Simulation summary

At the PBEsol level, the point defect In_Ga (site 1 of 4) in ordered GaP0.25Sb0.75 (R3m, No. 160) (site fraction 1/16) shows a density of states N(E) averaged over approximately EF ± 0.4 eV of 0.067 states/eV per atom.
According to r2SCAN, As5In6Sb (P-1, No. 2) has a density of states N(E) averaged over approximately EF ± 0.4 eV of 0.440 states/eV per atom.